Computed values

Within PBE0@PBE, a sheet of W2Mo2S7Se (Pm) (1 layer) (remark: doubtful) is found to have an electron affinity of 3.16 eV. A sheet of antimony(III) bromide (R3̄) (2 layers) was studied in r²SCAN+D3(BJ), where its electron affinity equals 3.86 eV. Within optB88-vdW, a (110) film of copper zinc oxide CuZnO₂ (about 8 Å thick ({110} on the underlying tetragonal axes), with Pb for the outermost Cu) (remark: doubtful: the run may have ended in a false, metastable or unconverged electronic or spin state) is found to have an electron affinity of 4.37 eV. A sheet of BiSbTe₃ (R3m) (3 layers) was studied in HSE06@PBE (remark: doubtful), where its electron affinity equals 4.30 eV.